NiPSe (space group Pmn2<sub>1</sub>)
functional: DFT-r2SCAN
PDOS(E<sub>F</sub>) of phosphorus 3p orbitals per eV per atom of P: 0.37
PDOS(E<sub>F</sub>) of nickel 3d orbitals per eV per atom of Ni: 0.85
PDOS(E<sub>F</sub>) of selenium 4p orbitals per eV per atom of Se: 0.37

Ca2Zn2P3 (space group C2/m)
functional: DFT-r2SCAN
CBM effective mass: 0.49 mₑ

V<sub>2</sub>MnTe<sub>6</sub> (space group C2/m)
functional: r²SCAN+rVV10
remark: metallic, and in good metals electrons carry most of the heat
ratio of bulk modulus to shear modulus: 2.00
longitudinal acoustic velocity: 2.99 km s⁻¹
transverse elastic wave velocity v<sub>t</sub>: 1.64 km s⁻¹
average speed of sound: 1.83 km s⁻¹
θ<sub>Debye</sub>: 183 K
minimum phonon thermal conductivity: 0.40 W/(m K)

InZnAg<sub>2</sub> (space group P4/mmm)
functional: DFT-r2SCAN
electric field gradient V<sub>zz</sub> at In: -3.02 ×10²¹ V/m²
asymmetry parameter of the electric field gradient at In: 0.00
unsigned quadrupole coupling constant (QCC) of In: 56.4 MHz
highest-frequency In NQR line: 9.41 MHz

FrLi2I3 (space group P-4m2)
functional: r²SCAN+rVV10
E<sub>hull</sub>: 9 meV atom⁻¹
theoretical density: 4.54 g/cm³
ΔH<sub>f</sub> (incl. SOC): -1.470 eV/atom

Sn<sub>2</sub>Pd<sub>9</sub>Nb (space group P4/mmm)
functional: DFT-r2SCAN
PDOS(E<sub>F</sub>) of niobium 4d orbitals per eV per atom of Nb: 0.89
PDOS(E<sub>F</sub>) of palladium 4d orbitals per eV per atom of Pd: 0.20
PDOS(E<sub>F</sub>) of tin 5s orbitals per eV per atom of Sn: 0.009
PDOS(E<sub>F</sub>) of tin 5p orbitals per eV per atom of Sn: 0.46

InSr<sub>2</sub>Ge (space group Amm2)
functional: DFT-r2SCAN
per-atom electron population of the occupied Ge(4p) states: 3.7
germanium 4p band centre (filled states only, Fermi level at zero): -1.51 eV

RuTaSi (space group P-62m)
functional: DFT-r2SCAN
real permittivity ε′ at 633 nm: 12
imaginary part of the dielectric function at 633 nm: 28

PuSc<sub>6</sub>O<sub>12</sub> (space group R-3)
functional: r²SCAN+U
absolute difference between majority- and minority-spin VBM energies: 0.56 eV
width of the fully spin-polarized energy window above the CBM: 0.67 eV

CuPdNiTi (space group I-4m2)
functional: DFT-r2SCAN
bare intraband plasma frequency ħω_p: 4.24 eV
smallest principal value of unscreened ħω_p: 3.86 eV
lowest plasmon energy: 10.77 eV
solar absorptance at zero transmittance: 43 %
fraction of daylight transmitted by a 10-nm-thick film: 16 %
width of the energy range where the principal components of Re ε differ in sign: 0.04 eV

PtZr<sub>3</sub>P (space group Cmcm)
functional: DFT-r2SCAN
bare intraband plasma frequency ħω_p: 2.97 eV
smallest principal value of unscreened ħω_p: 2.14 eV
lowest plasmon energy: 16.66 eV
−ε<sub>1</sub>/ε<sub>2</sub> at 633 nm: 0.26
solar absorptance at zero transmittance: 43 %
fraction of daylight transmitted by a 10-nm-thick film: 29 %

NiBaGe (space group Pnma)
functional: DFT-r2SCAN
Fermi-level density of states: 0.65 per eV per atom